First-principles data

## MnRh<sub>6</sub>SiAs<sub>3</sub> (space group P-6m2, no. 187)
PBEsol+DMFT results
maximum dynamically screened moment of a d shell in the paramagnetic state: 3.984 μ_B
max. instantaneous d moment: 4.055 μ_B

## Hf3Zr3TiN7 (space group I4mm)
PBEsol+DMFT results
maximum dynamically screened moment of a d shell in the paramagnetic state: 0.151 μ_B
max. instantaneous d moment: 1.433 μ_B

## Zr<sub>2</sub>TiN (space group Immm, no. 71)
PBEsol+DMFT results
maximum dynamically screened moment of a d shell in the paramagnetic state: 0.138 μ_B
max. instantaneous d moment: 1.551 μ_B
QP mass enhancement: 1.084

## HfWRuC (space group P-6m2, no. 187), neutral W<sub>i</sub> defect, supercell of 32 atoms
PBEsol+DMFT results
maximum dynamically screened moment of a d shell in the paramagnetic state: 0.109 μ_B
max. instantaneous d moment: 1.539 μ_B

## MnO2 (space group Fd-3m)
PBEsol+DMFT results
remark: not the ground state
maximum dynamically screened moment of a d shell in the paramagnetic state: 2.935 μ_B
max. instantaneous d moment: 3.143 μ_B

## Fe<sub>2</sub>PtNi<sub>6</sub> (space group C2/m, no. 12)
PBEsol+DMFT results
maximum dynamically screened moment of a d shell in the paramagnetic state: 2.476 μ_B
max. instantaneous d moment: 2.724 μ_B

## WMoGe2Si2 (space group P4/mmm), (110) surface, 6.9 Å film
PBEsol+DMFT results
maximum dynamically screened moment of a d shell in the paramagnetic state: 0.242 μ_B
max. instantaneous d moment: 1.785 μ_B
QP mass enhancement: 1.083

## ordered NiSi<sub>0.5</sub>Ge<sub>0.5</sub> (space group P2<sub>1</sub>, no. 4)
PBEsol+DMFT results
maximum dynamically screened moment of a d shell in the paramagnetic state: 0.038 μ_B
max. instantaneous d moment: 0.969 μ_B
QP mass enhancement: 1.148

## TiNb<sub>2</sub>Ge<sub>6</sub> (space group C222, no. 21)
PBEsol+DMFT results
maximum dynamically screened moment of a d shell in the paramagnetic state: 0.084 μ_B
max. instantaneous d moment: 1.727 μ_B
QP mass enhancement: 1.089

## Hf<sub>2</sub>ZrVSe<sub>8</sub> (space group P2/m, no. 10)
PBEsol+DMFT results
maximum dynamically screened moment of a d shell in the paramagnetic state: 1.357 μ_B
max. instantaneous d moment: 2.103 μ_B

## CaCo<sub>4</sub>In<sub>6</sub> (space group I-42m, no. 121)
PBEsol+DMFT results
maximum dynamically screened moment of a d shell in the paramagnetic state: 0.612 μ_B
max. instantaneous d moment: 1.506 μ_B
QP mass enhancement: 1.869

## chromium diphosphide (space group C2/m, no. 12), (100) surface, slab thickness = 7.1 Å
PBEsol+DMFT results
maximum dynamically screened moment of a d shell in the paramagnetic state: 0.408 μ_B
max. instantaneous d moment: 1.956 μ_B
QP mass enhancement: 1.343

## Cu<sub>2</sub>MnSiS<sub>4</sub> (space group I-42m, no. 121), neutral v<sub>Mn</sub> defect, supercell of 32 atoms
PBEsol+DMFT results
maximum dynamically screened moment of a d shell in the paramagnetic state: 4.758 μ_B
max. instantaneous d moment: 4.784 μ_B

## TiPtAu (space group P4/nmm), (001) surface, 8.5 Å film
PBEsol+DMFT results
maximum dynamically screened moment of a d shell in the paramagnetic state: 0.219 μ_B
max. instantaneous d moment: 1.587 μ_B
QP mass enhancement: 1.157

## MgMnCu<sub>2</sub>S<sub>4</sub> (space group I-42m, no. 121)
PBEsol+DMFT results
maximum dynamically screened moment of a d shell in the paramagnetic state: 3.229 μ_B
max. instantaneous d moment: 3.501 μ_B

## V2MoCo (space group Fm-3m), neutral V-on-Co antisite, 32-atom cell
PBEsol+DMFT results
maximum dynamically screened moment of a d shell in the paramagnetic state: 0.504 μ_B
max. instantaneous d moment: 1.863 μ_B